DFT results

- palmierite-type Ba₃P₂O₈: AFQMC on cohesion (with the RPA's size correction) cohesive energy from auxiliary-field quantum Monte Carlo 5.85 eV/atom, ratio of the correlation contribution to the total cohesive energy 35 %